Calculated properties

AgAl3 (space group P4/nmm), (001) surface, 15.8 Å film / EAM (force field) / surface energy: 1.06 J/m2
Hf2Ta3 (space group C2/m), (001) slab, 14.5 Å film / DFT-LDA (remark: doubtful: it includes the strain energy of another functional's geometry) / surface energy: 2.30 J/m2
V6Ga2C (space group I4/mmm), (101) slab, 4.4 Å film / r²SCAN+SOC (remark: doubtful: it includes the strain energy of another functional's geometry) / surface energy: 2.29 J/m2
Zr4CN3 (space group P-3m1), (11-20) surface, 8.0 Å film / HISS (remark: doubtful: it includes the strain energy of another functional's geometry) / surface energy: 2.86 J/m2
Ca2MgPd2 (space group Immm), (100) slab, 6.5 Å film / mBEEF (remark: doubtful: it includes the strain energy of another functional's geometry) / surface energy: 0.93 J/m2
Hf2RuAu6 (space group C2/m), (001) slab, 12.4 Å film / r2SCAN meta-GGA / surface energy: 1.48 J/m2
Zr2ZnSi (space group Amm2), (010) slab, 3.8 Å film / r2SCAN meta-GGA / surface energy: 2.11 J/m2
CoNi4Cu5 (space group C2/m), (100) slab, 6.2 Å film / DFT (PBEsol) / surface energy: 2.29 J/m2
IrRh2Ni2Al5 (space group R3m), (11-20) slab, 4.2 Å film / HSE12s (remark: doubtful: it includes the strain energy of another functional's geometry) / surface energy: 2.02 J/m2
PuOF (space group P4/nmm), (100) slab, 9.8 Å film / rMS-RPBEl (remark: doubtful: it includes the strain energy of another functional's geometry) / surface energy: 0.67 J/m2
Mg5SSe4 (space group Immm), (010) surface, 5.4 Å film / HSE06 hybrid DFT / surface energy: 0.30 J/m2
TiCoGe2 (space group P4/nmm), (100) slab, 5.5 Å film / PET-OMat-S (machine-learned potential) / surface energy: 1.68 J/m2